r2SCAN with independent particles and G0W0's gap, at long wavelengths run on Ca4Mg3H14 (P-62m, hexagonal), gap: G0W0, wavelength: 589, thickness: 500 finished: n(0) (IPA) = 1.84, long-wavelength birefringence in the independent-particle approximation = 0.045
r2SCAN run on ThCr2Si2-type LaCo2Si2 (I4/mmm, tetragonal), (001) slab finished: vacuum work function = 1.8 eV
r2SCAN+U+rVV10 run on beta-iron(III) molybdate finished: computed smallest direct gap = 2.96 eV, computed band gap with SOC = 2.94 eV
the bands' velocities (r2SCAN, with PBEsol's spin-orbit correction) run on Sc3P2Te (P63/mmc) finished: plasma frequency (r2SCAN, with any SOC correction) = 3.04 eV